Within GW (G₀W₀@HSE06), Pb$_{2}$Hg$_{4}$Se$_{3}$S$_{3}$ in P1, no. 1 ((001) plane strained biaxially by +3%, remaining dimensions unchanged) is found to have a calculated bandgap of 2.19 eV.
intermetallic AuAg$_{3}$ in I4/mmm, no. 139 ((001) in-plane biaxial strain of -3%) was studied in HSE06, where its lowest optical phonon frequency at Γ (imaginary shown as negative) equals 84.90 cm-1.
Within r2SCAN0, Tl2PdO2 in Cmc21 is found to have a calculated bandgap of 2.00 eV.
bismuth indium sulfide (BiInS$_{3}$) in P2$_{1}$/m, no. 11 was studied in PET-OMat-S (machine-learned potential), where its cell volume per atom equals 26.5 A^3/atom.